Simulation summary

Within GGA-PBEsol, a sheet of In5GaTe2Se4 (+3% biaxial strain in its plane) (remark: doubtful) is found to have an EA of 4.78 eV.
CsCl-type AlIr was studied in r²SCAN+SOC (remark: doubtful), where its density of states within about 0.2 eV of the Fermi energy equals 0.221 states/eV per atom.
Within GGA-PBE, CoNi3Si8 (space group Cmmm, #65) (biaxially strained by +1% in the (001) plane) is found to have a lattice parameter a of 7.739 Å, a lattice parameter b of 10.91 Å, a lattice constant c of 3.794 Å, a mass per unit volume of 4.767 g/cm^3, an average nearest-neighbor distance of 2.336 Å and a minimum distance from Co to its nearest neighbors of 2.324 Å.
InGaAlAs3 (space group P3m1, #156) was studied in r²SCAN, where its mh* (harmonic average over directions) equals 0.109 m₀.
Al2AsSb (space group R3m, #160) (biaxially strained by +0.75% in the (0001) plane) was studied in GGA-PBE, where its wavenumber of the lowest-lying optical phonon at the Brillouin zone centre (negative if imaginary) equals 60.50 cm⁻¹.
Within vdW-DF2, K2FeO3 (space group Cmcm, #63) is found to have a magnetization M of 0.00 μB/atom.
Within HSEsol, HfTiZr2O8 (space group I-42m, #121) is found to have a computed Eg of 5.03 eV.
Within GGA-PBEsol, Ga4AlAs5 (space group I-4m2) is found to have a mh* (harmonic average over directions) of 0.069 m₀.
n = 2 Ruddlesden–Popper Sr3Ti2O7 (biaxially strained by +2% in the (001) plane) was studied in GGA-PBE, where its mh* (harmonic average over directions) equals 1.466 m₀, its strain energy equals 8.212 meV atom⁻¹ and its mean in-plane normal stress in the tension-positive convention equals 4.880 GPa.
Ti2NbVN4 (space group C2/m, #12) (biaxially strained by +2.4% in the (001) plane) was studied in GFN1-xTB (tight binding), where its V/N equals 8.5 Å³/atom.
Ti4NiCu3Al4 (space group Pm, #6) (biaxially strained by +1.5% in the (001) plane) was studied in DFT-LDA, where its magnetization M equals 0.16 μB/atom.
tetragonal pentatantalum trisilicide (-3% equibiaxial strain in (110), other strain components zero) was studied in PET-OMAD-S (machine-learned potential), where its strain energy equals 47.15 meV atom⁻¹ and its mean in-plane normal stress in the tension-positive convention equals -17.36 GPa.